DFT results

compound & system & functional & length of the Y–O bond to the leaving group [Å] & magnitude of the imaginary vibrational frequency [cm^-1] \\
\hline
the second transition state in the aqueous cleavage of the Y-O bond of Y(OH)2(H2O)-OSi(OH)3 (a cluster model of a silicate of Y) by H2O2 (keeping its O-O bond) & 3 further explicit waters, etchant at 1 mol/L, a path on which the metal first binds the new group; at this point: Y-O breaks & B3LYP-D4/C-PCM & 3.072 & 87 \\